First-principles data

When melt-quenched amorphous (La0.65Al0.35)2O3 is calculated with r²SCAN (remark: a learned potential made the glass), the static relative permittivity is 19.4.
We ran r2SCAN+rVV10 on melt-quenched amorphous La26.1Si8.1Hf6.5O40.9N18.4 (remark: a learned potential made the glass) and found that its density is 6.211 g/cm³, its Young's modulus is 84.5 GPa, its average cation coordination number is 5.83, its average bond length d_avg is 2.333 Å and its formation energy relative to the pure elements is -2.94 eV atom⁻¹.
When melt-quenched amorphous Hf-W-O (cation ratio Hf:W = 67:33) is calculated with r²SCAN (remark: a learned potential made the glass), the static relative permittivity is 14.7.
We ran r2SCAN+rVV10 on amorphous Sc50Hf39Al11 oxide (remark: a learned potential made the glass) and found that its density is 6.372 g/cm³, its Young's modulus is 153 GPa, its average cation coordination number is 6.06, its average bond length d_avg is 2.087 Å and its formation energy relative to the pure elements is -3.72 eV atom⁻¹.
We ran r2SCAN with HSE06's shift on melt-quenched amorphous Ti-Ba-Si-Bi-O (cation ratio Ti:Ba:Si:Bi = 62:19:12:7) (remark: a learned potential made the glass) and found that its theoretical Tauc gap is 4.25 eV and its RI at 633 nm is 2.116.
We ran r²SCAN on melt-quenched amorphous In-Zn-Sn-Al-O (cation ratio In:Zn:Sn:Al = 31:27:26:16) (remark: a learned potential made the glass) and found that its static relative permittivity is 13.6.
We ran r²SCAN on melt-quenched amorphous Si37.3O38.9N23.8 (remark: a learned potential made the glass) and found that its static relative permittivity is 5.99.
We ran r²SCAN on melt-quenched amorphous Ti-Nb-Si-O (cation ratio Ti:Nb:Si = 51:32:17) (remark: a learned potential made the glass) and found that its static relative permittivity is 20.1.
We ran r2SCAN+rVV10 on melt-quenched amorphous Si0.296C0.704:H (46 at.% H, mass density 1.887 g cm⁻³) (remark: a learned potential made the glass) and found that its Young's modulus is 94.4 GPa, its average bond length d_avg is 1.799 Å, its formation energy relative to the pure elements is 0.0120 eV atom⁻¹ and its P is 2.9 GPa.
We ran r²SCAN on melt-quenched amorphous Al24.2Hf11.3Si4.8O41.8N17.9 (remark: a learned potential made the glass) and found that its static relative permittivity is 11.2.
We ran r2SCAN with HSE06's shift on melt-quenched amorphous Bi-doped Ta2O5 (20 cation % Bi) (remark: a learned potential made the glass) and found that its theoretical Tauc gap is 4.27 eV and its RI at 633 nm is 2.171.
We ran r²SCAN on amorphous Si73Al27 oxynitride with 65% N (remark: a learned potential made the glass) and found that its static relative permittivity is 7.64.
We ran r²SCAN on amorphous Si91B9 oxide (remark: a learned potential made the glass) and found that its static relative permittivity is 3.75.
When melt-quenched amorphous Si-Ba-Al-O (cation ratio Si:Ba:Al = 67:28:5) is calculated with r2SCAN+rVV10 (remark: a learned potential made the glass), the density is 3.451 g/cm³, the Young's modulus is 58.2 GPa, the average cation coordination number is 5.02, the average bond length d_avg is 2.141 Å and the formation energy relative to the pure elements is -3.11 eV atom⁻¹.
We ran r2SCAN with HSE06's shift on melt-quenched amorphous germanium-antimony-selenium (24 at.% Ge, 35 at.% Sb and 41 at.% Se) (remark: a learned potential made the glass) and found that its RI at 1550 nm is 4.226.
When melt-quenched amorphous indium-selenium (6 at.% In and 94 at.% Se) is calculated with r2SCAN with HSE06's shift (remark: a learned potential made the glass), the RI at 1550 nm is 2.732.
When melt-quenched amorphous germanium-tellurium (17 at.% Ge and 83 at.% Te) is calculated with r2SCAN+D3 (remark: a learned potential made the glass), the energy of formation (E_form) is 0.0778 eV atom⁻¹.
When melt-quenched amorphous Zr-La-Nb-Y-O (cation ratio Zr:La:Nb:Y = 36:26:23:15) is calculated with r²SCAN (remark: a learned potential made the glass), the static relative permittivity is 23.7.
When melt-quenched amorphous Al26.5Si11.9Ca5.7O28.4N27.3 is calculated with r2SCAN+rVV10 (remark: a learned potential made the glass), the density is 3.009 g/cm³, the Young's modulus is 165 GPa, the average cation coordination number is 4.45, the average bond length d_avg is 1.931 Å and the formation energy relative to the pure elements is -2.22 eV atom⁻¹.
When amorphous Zr56Hf44 oxynitride with 20% N is calculated with r2SCAN with HSE06's shift (remark: a learned potential made the glass), the theoretical Tauc gap is 3.63 eV and the RI at 633 nm is 2.335.
We ran r²SCAN on amorphous Sn76Mg19Ga5 oxide (remark: a learned potential made the glass) and found that its static relative permittivity is 14.4.
When amorphous As39Ag13Se48 is calculated with r2SCAN with HSE06's shift (remark: a learned potential made the glass), the RI at 1550 nm is 3.430.
We ran r2SCAN with HSE06's shift on amorphous Ti47Hf30Al23 oxide (remark: a learned potential made the glass) and found that its theoretical Tauc gap is 4.19 eV and its RI at 633 nm is 2.161.
When amorphous Al34Hf29La19Mg18 oxide is calculated with r2SCAN+rVV10 (remark: a learned potential made the glass), the density is 6.011 g/cm³, the Young's modulus is 127 GPa, the average cation coordination number is 5.54, the average bond length d_avg is 2.104 Å and the formation energy relative to the pure elements is -3.45 eV atom⁻¹.